r2SCAN on HSE06 geometries gives Bi on Y's site in cubic Y2O3 in Ia-3 (charge -3, spin 1/2, on the Y site with 6 O at a mean 2.28 Å, about C1 symmetry, nucleus: Bi with 2 O at 2.36 to 2.41 Å, part of the defect and with the most spin) (remark: this charge is never the stable one; the isotropic part lacks core polarization) an isotropic ²⁰⁹Bi hyperfine coupling a of -1575 MHz and an axial ²⁰⁹Bi hyperfine coupling b (A∥ = a + 2b) of 625 MHz.